At the optB88-vdW level, Pt2SSe3 in P3m1 shows a density of states within about 0.2 eV of the Fermi energy of 0.194 states/eV per atom.